First-principles data

In experiments on unstrained AlSb (F-43m), the hole mass is 0.4 m_e (mean value). r²SCAN gives aluminum antimonide (AlSb) ((001) plane strained biaxially by +3%, remaining dimensions unchanged) a directionally averaged hole effective mass (harmonic mean) of 0.171 m₀, an E_strain of 19.53 meV per atom and a mean biaxial stress (tension positive) of 3.342 GPa.

Experiment gives Ag2S (acanthite/argentite) a density of 7.248 g/cm³. LDA gives silver(I) sulfide (Ag2S) (space group Pn-3m, No. 224) a D_calc of 5.646 g/cc, an average nearest-neighbor distance of 2.279 Å, a lattice parameter a of 5.263 Å and a mean S-site bond distance (CN = 4) of 2.279 Å.